Computed values

Within SOGGA, hexagonal ZrAgAl in #187 is found to have an electronic density of states near the Fermi level (within about 0.2 eV) of 0.708 states/eV per atom, an avg. Fermi velocity v_F of 3.554 10⁵ m/s, an arithmetic mean of the Voigt and Reuss shear moduli of 63.99 GPa, a polycrystalline Young's modulus (Hill) of 163.1 GPa, an elastic constant C11 of 225.9 GPa and an elastic constant C12 of 79.59 GPa. Within HSEsol, tetragonal Zr₅Co in #123 is found to have a calculated bandgap energy of 0.00 eV. Within hybrid DFT (HSE06), rhombohedral Cd₂Fe₃Si in #166 (+0.8% biaxial strain in the (0001) plane) is found to have a calculated bandgap energy of 0.00 eV. Within DFT (LDA), orthorhombic Br₃F in #36 (at 4 GPa) (remark: without LO-TO splitting) is found to have an ω_max(Γ) of 300 cm-1. Within DFT (PBEsol), RuRhPt4Al6 in I4/mmm is found to have an electronic density of states near the Fermi level (within about 0.4 eV) of 0.286 states/eV per atom, an arithmetic mean of the Voigt and Reuss shear moduli of 72.40 GPa, a polycrystalline Young's modulus (Hill) of 193.0 GPa, a Γ-point frequency of the computational cell's topmost phonon branch of 372.4 cm-1, a Voigt-Reuss-Hill Poisson ratio ν_VRH of 0.333 and a longitudinal wave velocity of the polycrystalline aggregate of 5.042 km/s. Within r2SCAN+D3(BJ), monoclinic C₂H₆Zn in #14 (at 0.5 GPa) is found to have a frequency of the lowest Γ-point optical mode (negative values denote imaginary frequencies) of 57.13 cm-1. cubic Y₄O in #221 was studied in DFT (r2SCAN), where its density equals 5.044 g/cc, its average nearest-neighbour interatomic distance equals 2.688 Å, its cell length a equals 4.964 Å and its average bond length from Y to its 2 closest atoms equals 2.739 Å. hexagonal Zr₂S in #194 was studied in DFT (r2SCAN), where its resistivity ρ at 300 K equals 50.8 μΩ·cm. Within GAM, CrSi2 in Fddd (+2% biaxial strain in the (001) plane) is found to have a calculated bandgap energy of 0.17 eV. In experiments on unstrained CrSi2 (P6222), the band gap is 0.3 eV (300 K). tetragonal K₃O₄F in #139 was studied in HSEsol, where its V/N equals 16.6 A^3/atom. Within hybrid DFT (HSE06), tetragonal Mg₂Hg₂ZnS₅ in #119 is found to have a calculated lowest direct bandgap of 2.107 eV. Within DFT (r2SCAN), MgCdZn in Imma is found to have an electronic density of states near the Fermi level (within about 0.2 eV) of 0.254 states/eV per atom, an orientationally averaged unscreened plasma frequency of 6.406 eV and a ρ × λ (directional average) of 14.39 10⁻¹⁶ Ω m².